Simulation summary

SevenNet-0 (machine-learned potential) predicts that tetragonal Fe$_2$TaZr (P4/mmm, No. 123) (lattice fixed to that of ZrTaRu$_2$) (remark: without LO-TO splitting) has a highest-frequency Γ mode without LO–TO splitting of 152 cm^-1.
r²SCAN gives orthorhombic MgNi$_2$Zr (Amm2, No. 38) a ρ of 6.102 g/cm^3, an average nearest-neighbor distance of 2.527 Å, a cell length a of 3.906 Å, a cell parameter along the b axis of 3.430 Å, a cell parameter along the c axis of 9.460 Å and a mean distance between the magnesium site and the 7 closest atoms of 2.686 Å.
OFR2 predicts that monoclinic AlGa$_2$InSb$_4$ (C2/m, No. 12) (remark: doubtful: it includes the strain energy of another functional's geometry) has an E$_f$ of 0.0 eV/atom.
r²SCAN gives CsRbTeF6 (P3) (-0.5% biaxial strain in the (0001) plane) (remark: without LO-TO splitting) a highest-frequency Γ mode without LO–TO splitting of 524 cm^-1.
PET-OMat-S+D3(BJ) (machine-learned potential) gives KIrSe2 (R-3m) a second-order elastic constant C$_{44}$ of 33.88 GPa, a Poisson's ratio ν$_H$ in the Hill approximation of 0.253, a speed of sound (longitudinal, polycrystalline) of 3.946 km s⁻¹, a polycrystalline shear wave velocity of 2.268 km s⁻¹ and a Debye temperature derived from elastic moduli of 266.1 K.
MN12-SX gives trigonal Al$_2$As$_3$B (P3m1, No. 156) (4.5 GPa) a calculated smallest direct gap of 1.406 eV.
MACE-MPA-0 (machine-learned potential) gives tetragonal Cu$_4$Sb (I4/m, No. 87) a lowest optical-branch frequency at the BZ center (negative for an imaginary mode) of 97.84 cm^-1.
SevenNet-0 (machine-learned potential) gives trigonal BrCa$_2$H$_3$ (P$\bar{3}$m1, No. 164) a volume per atom of 15 A^3/atom.
SevenNet-0 (machine-learned potential) gives tetragonal IrNb$_2$Rh (P4/mmm, No. 123) a second-order elastic constant C$_{44}$ of 59.69 GPa, a Poisson's ratio ν$_H$ in the Hill approximation of 0.409, a speed of sound (longitudinal, polycrystalline) of 4.920 km s⁻¹, a polycrystalline shear wave velocity of 1.928 km s⁻¹ and a Debye temperature derived from elastic moduli of 257.4 K.
GGA-PBEsol predicts that tetragonal CNRuW (I4$_1$md, No. 109) has an E$_f$ of 0.3 eV/atom.
DD-r²SCANH predicts that Rb2TlInTe2 (Pm) has a calculated electronic band gap of 1.9 eV.
r²SCAN gives trigonal Ga$_2$NTi$_6$ (P$\bar{3}$m1, No. 164) a ρ of 5.513 g/cm^3, an average nearest-neighbor distance of 2.235 Å, a cell length a of 5.724 Å, a cell parameter along the c axis of 4.678 Å and a mean distance between the gallium site and the 12 closest atoms of 2.856 Å.
TPSS predicts that trigonal ordered Mg$_{0.625}$Hg$_{0.375}$S (P3m1, No. 156) (remark: doubtful: it includes the strain energy of another functional's geometry) has an E$_f$ of -1.0 eV/atom.
r²SCAN predicts that tetragonal BiHfTi$_2$ (P4/mmm, No. 123) (remark: without LO-TO splitting) has a highest-frequency Γ mode without LO–TO splitting of 218 cm^-1.
GGA-PBEsol gives tetragonal Ga$_4$MnRe$_3$Si$_4$ (I4mm, No. 107) a calculated electronic band gap of 0.0 eV.
GGA-PBEsol gives orthorhombic Pt$_3$S (Cmcm, No. 63) an E$_f$ of 0.0 eV/atom.